Simulation summary

- Au1 Si2 Y2 (C2/m): r2SCAN g(E_F) 0.55 per eV per atom